Computed values

According to rev-vdW-DF2//r2SCAN+rVV10, the reaction Ru(EtCp)2 → C14H17Ru* + H* (by C-H scission, on the surface's metal atoms; Ru(EtCp)2 = bis(ethylcyclopentadienyl)ruthenium) at a full inhibitor layer of pentanenitrile (bound by BuCN → C5H8N* + ½ H2; 2.8 per nm²), less one molecule per cell, on bare TiN(100) (1.78 nm² cell) (remark: not checked against measurements; its electronic state is in doubt; other bonds change too) has a reaction energy to the adsorbed products, relative to the separated reactants of 0.32 eV.
At the optB88-vdW//r2SCAN+rVV10 level, the reaction [C2H3O2]* + HfCp(OMe)3 → OMe* + [C2H3O2]Hf(C5H5)(OMe)2* (HfCp(OMe)3 = (cyclopentadienyl)trimethoxohafnium) at a full inhibitor layer of acetic acid (bound by AcOH + OH* → C2H3O2* + H2O; 6.7 per nm²), less one molecule per cell, on a-HfO2 with a surface OH coverage of 6.7 per nm² (surface cell area 1.19 nm²) (remark: not checked against measurements; one patch of a glass that a learned potential made) shows a reaction energy to the adsorbed products, relative to the separated reactants of -1.46 eV.